Within HISS, a calcium-for-lanthanum substitution in rhombohedral LaAlO3 (spin magnetic moments of 1 and 0 μB in charge states 0 and -1, respectively) is found to have a mass-weighted displacement ΔQ between the charge states (0/-1) of 2.87 amu^½ Å and a largest displacement of an atom between the charge states (0/-1) of 0.19 Å.
Within RPBE, interfacial diffusion of Ir at the Rh(111)/α-Al2O3(0001) coincidence interface with Al termination (surface cell ratio 3:1, misorientation 30°, ε1 = -2.2% and ε2 = -2.2% in Al2O3) (remark: the same calculation in r2SCAN missed its lab check; an idealized interface; the cell's two interfaces act on each other across the thin layer) is found to have an activation energy including any defect formation (along [-101]) of 2.67 eV, an activation energy including any defect formation (along [1-21]) of 2.67 eV, an activation energy in the easiest direction minus the bulk's of -1.12 eV and an activation energy in the easiest direction minus the bulk's, plus the segregation energy of -1.16 eV.